Pd6Sn2Te (P-62m), neutral Sn vacancy, 27-atom cell by HSE → average DOS within approximately ±0.4 eV of the Fermi level 0.253 states/eV per atom
GeS (germanium monosulfide) (Amm2), neutral point defect V(Ge) (4-fold site), 24-site supercell by r²SCAN → average DOS within approximately ±0.4 eV of the Fermi level 0.258 states/eV per atom
TaNbMoRh (F-43m), Ag substituting for Rh, 1 in 8 by DFT-LDA → average DOS within approximately ±0.4 eV of the Fermi level 0.891 states/eV per atom
PdRh2Sb (I4/mmm) by TM → average DOS within approximately ±0.4 eV of the Fermi level 0.957 states/eV per atom
Al8Cu3Ni3Ir2 (P4mm), point defect Ag(Cu) (next to 8 Al, 1 Cu and 5 Ir), 1 out of 6 by r²SCAN → average DOS within approximately ±0.4 eV of the Fermi level 0.331 states/eV per atom
In3Ag3Mg (R-3) by r²SCAN → average DOS within approximately ±0.4 eV of the Fermi level 0.255 states/eV per atom
BaPt2P2 (I4/mmm), neutral Ba vacancy, 25-atom cell by r2SCAN+SOC → average DOS within approximately ±0.4 eV of the Fermi level 0.305 states/eV per atom
MoSi2-type PdTi2, point defect In(Ti), 1 out of 18 by N12 → average DOS within approximately ±0.4 eV of the Fermi level 0.924 states/eV per atom
AuAg6 (Fmmm) by BEEF-vdW → average DOS within approximately ±0.4 eV of the Fermi level 0.264 states/eV per atom
NbTa2Hf3C6 (P-1), neutral point defect Nb(Hf) (site 1 of 2), 24-site supercell by HSE → average DOS within approximately ±0.4 eV of the Fermi level 0.237 states/eV per atom
Ga6Co5 (C2/m), neutral point defect V(Ga) (12-fold site), 33-site supercell by r²SCAN → average DOS within approximately ±0.4 eV of the Fermi level 0.482 states/eV per atom
NbW2TiSe8 (P-6m2), neutral point defect V(W), 36-site supercell by DFT-LDA → average DOS within approximately ±0.4 eV of the Fermi level 0.584 states/eV per atom